{"compound": "the gas-phase protolysis RuOF4 + (CH3)2NNH2 → RuO(CH3N(CH3)NH)F3 + HF", "method": "ωB97X-D3(BJ)", "remark": "spin-contaminated", "r_Ru–N (new bond in product 1) [Å]": 2.01, "Mayer bond order (MBO) of the newly formed Ru–N bond in the first product": 0.68, "charge on Ru in the first product from Hirshfeld population analysis [e]": 0.79}